Computed values

Q: What does rev-vdW-DF2 give for NbPt4S4Se6 (P3m1)?
A: The ΔE_f is -0.50 eV per atom.

Task: estimate the LAK result for MnInAsSe (R3m) (remark: not the ground state).
Answer: magnetic moment 1.25 Bohr magnetons per atom

Task: estimate the SCAN+rVV10 result for Sr4In6O12S (I-43m).
Answer: ΔE_f -2.07 eV per atom

Task: estimate the r2SCAN meta-GGA result for PbSi2Ge3 (F222).
Answer: relative energy E_rel (reference: C2221 ordering) 21.17 meV per atom

Task: estimate the WC result for Ga5N4P (I-4m2).
Answer: density of states within about 0.2 eV of the Fermi energy 0.045 states/eV per atom

Q: What does DFT (PBEsol) give for SnPbGe2 (Pmc2_1)?
A: The volume per atom is 29.8 Å^3/atom.

Task: estimate the DFT (PBEsol) result for Ba2Ir4In3Ga (P-4m2).
Answer: volume per atom 22.3 Å^3/atom

Task: estimate the HSEsol result for CsUTiTe5 (Pmma).
Answer: calculated energy gap 0.00 eV